compound & case & method & remark & 0 K thermochemical limit for the reaction [eV] \\
\hline
gas-phase ion-pair dissociation e⁻ + BHF₂ → BHF⁺ + F⁻ + e⁻ & - & B2GP-PLYP-D3(BJ)//ωB97X-D3(BJ) & not checked against measurements & 11.93 \\
the gas-phase dissociative electron attachment e⁻ + HNMe2 → NHMe + CH3⁻ & parent molecule: dimethylamine & CCSD(T)//ωB97X-D3(BJ) & not checked against measurements & 3.36 \\
gas-phase dissociative ionization e⁻ + GaMe2(AsH3) → GaMe2⁺ + AsH3 + 2 e⁻ & - & r2SCAN-D4//ωB97X-D3(BJ) & not checked against measurements & 6.28 \\
the gas-phase dissociative ionization e⁻ + ZnCl(StBu) → Zn(StBu)⁺ + Cl + 2 e⁻ & - & B2GP-PLYP-D3(BJ)//ωB97X-D3(BJ) & not checked against measurements & 11.94 \\
gas-phase dissociative electron attachment e⁻ + ZnMe(NMe2) → Zn(NMe2) + CH3⁻ & - & B2GP-PLYP-D3(BJ)//ωB97X-D3(BJ) & not checked against measurements & 3.21 \\
gas-phase dissociative ionization e⁻ + PH2(OtBu) → PH2 + OtBu⁺ (rearranged) + 2 e⁻ & - & CCSD(T)//ωB97X-D3(BJ) & not checked against measurements & 9.31 \\
electron-induced cleavage of a free InF₃(CO) molecule into neutral InF₃, the CO⁺ fragment ion and 2 outgoing electrons & - & B2GP-PLYP-D3(BJ)//ωB97X-D3(BJ) & not checked against measurements & 14.55 \\
gas-phase dissociative electron attachment e⁻ + Fe(acac)2 → Fe(acac)⁻ + acac & acac: acetylacetonato & B2GP-PLYP-D3(BJ)//ωB97X-D3(BJ) & not checked against measurements & 4.50 \\
gas-phase dissociative ionization e⁻ + HfCp(OH) → HfCp⁺ + OH + 2 e⁻ & - & B2GP-PLYP-D3(BJ)//ωB97X-D3(BJ) & not checked against measurements; a ground state's spin is unsure & 11.72 \\
the gas-phase dissociative ionization e⁻ + WO2I2 → WOI2 + O⁺ + 2 e⁻ & - & B2GP-PLYP-D3(BJ)//ωB97X-D3(BJ) & not checked against measurements & 20.94 \\
gas-phase dissociative electron attachment e⁻ + Sb(OEt)3 → Sb(OEt)2 + OEt⁻ & - & B2GP-PLYP-D3(BJ)//ωB97X-D3(BJ) & not checked against measurements & 1.68 \\
process e⁻ + CH₂ClCH₂Cl → CH₂ClCHCl⁻ + H (DEA, gas phase, product anion as loosely associated fragments) & parent molecule: 1,2-dichloroethane & PBE0-D3(BJ)//ωB97X-D3(BJ) & not checked against measurements & 1.08 \\
dissociative attachment of a free electron to YI₃ (gas phase, products YI₂⁻ and I) & - & B2GP-PLYP-D3(BJ)//ωB97X-D3(BJ) & not checked against measurements & 2.13 \\
the gas-phase dissociative electron attachment e⁻ + AlMe2(StBu) → AlMe2 + StBu⁻ & - & B2GP-PLYP-D3(BJ)//ωB97X-D3(BJ) & not checked against measurements & 1.98 \\
gas-phase dissociative electron attachment e⁻ + HfMeCl → HfMe⁻ + Cl & - & CCSD(T)//ωB97X-D3(BJ) & not checked against measurements; spin-contaminated & 5.02 \\
the gas-phase dissociative ionization e⁻ + ZnCl2(CO) → ZnCl2 + CO⁺ + 2 e⁻ & - & PBE0-D3(BJ)//ωB97X-D3(BJ) & not checked against measurements & 14.16 \\